Cu (111), bare, tetrakis(ethylmethylamido)hafnium adsorbed, A = 1.48 nm² per cell by transition-state theory on r2SCAN+rVV10 → Arrhenius activation energy of molecular desorption (250 °C) 1.84 eV, log10 of the prefactor of molecular desorption in s⁻¹ (250 °C) 21.7, log10 of the rate constant of molecular desorption in s⁻¹ (150 °C) -0.3, log10 of the rate constant of molecular desorption in s⁻¹ (250 °C) 3.9, log10 of the rate constant of molecular desorption in s⁻¹ (350 °C) 6.7, log10 of the rate constant of molecular desorption in s⁻¹ (450 °C) 8.8
NH<sub>2</sub>/NH-terminated amorphous Si<sub>3</sub>N<sub>4</sub> (4.3 NH<sub>2</sub>/nm², 4.3 NH/nm²), RuO4 adsorbed on a full inhibitor layer of acetic acid (bound by AcOH + NH2* → C2H3O2* + NH3; 4.3 per nm²), A = 1.16 nm² per cell by transition-state theory on optB88-vdW//r2SCAN+rVV10 (remark: not checked against measurements; one patch of a glass that a learned potential made; the slab has a lower form; with estimated vibrations) → Arrhenius activation energy of molecular desorption (250 °C) 0.61 eV, log10 of the rate constant of molecular desorption in s⁻¹ (150 °C) 8.1, log10 of the rate constant of molecular desorption in s⁻¹ (250 °C) 9.5, log10 of the rate constant of molecular desorption in s⁻¹ (350 °C) 10.5
OH-terminated amorphous HfO<sub>2</sub> (6.7 OH nm⁻²), bis(ethylcyclopentadienyl)ruthenium adsorbed on a full inhibitor layer of acetylacetone (enol) (bound by Hacac + OH* → C5H7O2* + H2O; 3.3 per nm²), A = 1.19 nm² per cell by transition-state theory on ωB97M-V//r2SCAN+rVV10 (remark: not checked against measurements; crowded by its periodic images; one patch of a glass that a learned potential made; with estimated vibrations) → Arrhenius activation energy of molecular desorption (250 °C) 0.84 eV, log10 of the rate constant of molecular desorption in s⁻¹ (150 °C) 8.3, log10 of the rate constant of molecular desorption in s⁻¹ (250 °C) 10.2, log10 of the rate constant of molecular desorption in s⁻¹ (350 °C) 11.5
amorphous SiO2 with 4.1 OH per nm², Hf(NO3)4 adsorbed on a full inhibitor layer of (dimethylamino)trimethylsilane (bound by SiMe3(NMe2) + H* → SiC3H9* + C2H7N; 2.8 per nm²), less one molecule per cell,, 1.45 nm² cell by transition-state theory on rev-vdW-DF2//r2SCAN+rVV10 (remark: not checked against measurements; one patch of a glass that a learned potential made; the slab has a lower form; with estimated vibrations) → Arrhenius activation energy of molecular desorption (250 °C) 0.74 eV, log10 of the rate constant of molecular desorption in s⁻¹ (150 °C) 11.3, log10 of the rate constant of molecular desorption in s⁻¹ (250 °C) 13.0
bare Ru(0001), TaCl5 adsorbed, 1.01 nm² cell by transition-state theory on r2SCAN+rVV10 → Arrhenius activation energy of molecular desorption (250 °C) 3.98 eV, log10 of the prefactor of molecular desorption in s⁻¹ (250 °C) 17.7, log10 of the rate constant of molecular desorption in s⁻¹ (150 °C) -29.7, log10 of the rate constant of molecular desorption in s⁻¹ (250 °C) -20.6, log10 of the rate constant of molecular desorption in s⁻¹ (350 °C) -14.5, log10 of the rate constant of molecular desorption in s⁻¹ (450 °C) -10.1
pristine Si(100) with tilted dimers in a p(2×2) arrangement, Ge2H6 adsorbed, A = 1.18 nm² per cell by transition-state theory on rev-vdW-DF2//r2SCAN+rVV10 (remark: this method missed its lab check on desorption) → Arrhenius activation energy of molecular desorption (250 °C) 0.59 eV, log10 of the rate constant of molecular desorption in s⁻¹ (150 °C) 9.1, log10 of the rate constant of molecular desorption in s⁻¹ (250 °C) 10.4, log10 of the rate constant of molecular desorption in s⁻¹ (350 °C) 11.3, log10 of the rate constant of molecular desorption in s⁻¹ (450 °C) 11.9
F-terminated amorphous Al<sub>2</sub>O<sub>3</sub> (7.2 F nm⁻²), aniline adsorbed, A = 1.11 nm² per cell by transition-state theory on r2SCAN+rVV10 (remark: not checked against measurements; includes a rearrangement of the surface; one patch of a glass that a learned potential made; the slab has a lower form) → Arrhenius activation energy of molecular desorption (250 °C) 1.87 eV, log10 of the prefactor of molecular desorption in s⁻¹ (250 °C) 18.2, log10 of the rate constant of molecular desorption in s⁻¹ (150 °C) -4.0, log10 of the rate constant of molecular desorption in s⁻¹ (250 °C) 0.2, log10 of the rate constant of molecular desorption in s⁻¹ (350 °C) 3.1, log10 of the rate constant of molecular desorption in s⁻¹ (450 °C) 5.2
bare Mo(110), Mo(CO)6 adsorbed on a full inhibitor layer of ethanol (bound by EtOH → C2H5O* + ½ H2; 5.9 per nm²), less one molecule per cell,, 1.54 nm² cell by transition-state theory on r2SCAN+rVV10 (remark: not checked against measurements; the adsorbed molecule has taken so much charge that it has all but reacted; the inhibitors move aside, over an unknown barrier; the reference layer relaxed to a lower form; with estimated vibrations) → Arrhenius activation energy of molecular desorption (250 °C) 3.79 eV, log10 of the prefactor of molecular desorption in s⁻¹ (250 °C) 20.5, log10 of the rate constant of molecular desorption in s⁻¹ (150 °C) -24.6, log10 of the rate constant of molecular desorption in s⁻¹ (250 °C) -16.0, log10 of the rate constant of molecular desorption in s⁻¹ (350 °C) -10.1
W (110), bare, tetraisopropoxohafnium adsorbed on a full inhibitor layer of aniline (bound by aniline → C6H6N* + ½ H2; 2.0 per nm²), A = 1.48 nm² per cell by transition-state theory on optB88-vdW//r2SCAN+rVV10 (remark: not checked against measurements; with estimated vibrations) → Arrhenius activation energy of molecular desorption (250 °C) 2.13 eV, log10 of the rate constant of molecular desorption in s⁻¹ (150 °C) -2.1, log10 of the rate constant of molecular desorption in s⁻¹ (250 °C) 2.8, log10 of the rate constant of molecular desorption in s⁻¹ (350 °C) 6.0
OH-terminated amorphous TiO<sub>2</sub> (4.1 OH nm⁻²), HfCl4 adsorbed on a full inhibitor layer of butylphosphonic acid (bound by BuPO3H2 + OH* → PC4H10O3* + H2O; 3.4 per nm²), A = 1.46 nm² per cell by transition-state theory on r2SCAN+rVV10 (remark: not checked against measurements; one patch of a glass that a learned potential made; with estimated vibrations) → Arrhenius activation energy of molecular desorption (250 °C) 1.67 eV, log10 of the prefactor of molecular desorption in s⁻¹ (250 °C) 17.4, log10 of the rate constant of molecular desorption in s⁻¹ (150 °C) -2.5, log10 of the rate constant of molecular desorption in s⁻¹ (250 °C) 1.3, log10 of the rate constant of molecular desorption in s⁻¹ (350 °C) 3.9
bare C54-TiSi2(001), MoOCl4 adsorbed, 1.57 nm² cell by transition-state theory on r2SCAN+rVV10 (remark: not checked against measurements; a lower, reacted state exists; the slab has a lower form) → Arrhenius activation energy of molecular desorption (250 °C) 6.78 eV, log10 of the prefactor of molecular desorption in s⁻¹ (250 °C) 18.6, log10 of the rate constant of molecular desorption in s⁻¹ (150 °C) -62.1, log10 of the rate constant of molecular desorption in s⁻¹ (250 °C) -46.6, log10 of the rate constant of molecular desorption in s⁻¹ (350 °C) -36.2, log10 of the rate constant of molecular desorption in s⁻¹ (450 °C) -28.6
O-covered TiN(111) (1 ML O in the sites the next N layer would occupy), 1/3 of the O carrying H, isopropoxodimethylaluminium adsorbed, A = 0.93 nm² per cell by transition-state theory on optB88-vdW//r2SCAN+rVV10 (remark: not checked against measurements) → Arrhenius activation energy of molecular desorption (250 °C) 0.69 eV, log10 of the rate constant of molecular desorption in s⁻¹ (150 °C) 9.6, log10 of the rate constant of molecular desorption in s⁻¹ (250 °C) 11.2, log10 of the rate constant of molecular desorption in s⁻¹ (350 °C) 12.3, log10 of the rate constant of molecular desorption in s⁻¹ (450 °C) 13.0
hydroxylated m-ZrO<sub>2</sub>(-111) slab carrying 4.5 bridging OH per nm², (ethylcyclopentadienyl)(pyrrolyl)ruthenium adsorbed, A = 1.33 nm² per cell by transition-state theory on rev-vdW-DF2//r2SCAN+rVV10 (remark: not checked against measurements) → Arrhenius activation energy of molecular desorption (250 °C) 1.30 eV, log10 of the rate constant of molecular desorption in s⁻¹ (150 °C) 3.1, log10 of the rate constant of molecular desorption in s⁻¹ (250 °C) 6.1, log10 of the rate constant of molecular desorption in s⁻¹ (350 °C) 8.1, log10 of the rate constant of molecular desorption in s⁻¹ (450 °C) 9.5
AlN(0001) with θ(NH<sub>2</sub>) = 0.75 and θ(NH<sub>3</sub>) = 0.25 per top-layer Al atom, trichloro(cyclopentadienyl)hafnium adsorbed, A = 1.00 nm² per cell by transition-state theory on r2SCAN+rVV10 (remark: not checked against measurements; the polar slab has an unscreened field) → Arrhenius activation energy of molecular desorption (250 °C) 0.54 eV, log10 of the prefactor of molecular desorption in s⁻¹ (250 °C) 17.5, log10 of the rate constant of molecular desorption in s⁻¹ (150 °C) 11.0, log10 of the rate constant of molecular desorption in s⁻¹ (250 °C) 12.3, log10 of the rate constant of molecular desorption in s⁻¹ (350 °C) 13.1
Cu2O(100) with 5.6 bridging OH per nm² (a model of copper's native oxide), butylphosphonic acid adsorbed, 1.43 nm² cell by transition-state theory on optB88-vdW//r2SCAN+rVV10 (remark: not checked against measurements) → Arrhenius activation energy of molecular desorption (250 °C) 1.52 eV, log10 of the rate constant of molecular desorption in s⁻¹ (150 °C) 2.6, log10 of the rate constant of molecular desorption in s⁻¹ (250 °C) 6.1, log10 of the rate constant of molecular desorption in s⁻¹ (350 °C) 8.4, log10 of the rate constant of molecular desorption in s⁻¹ (450 °C) 10.1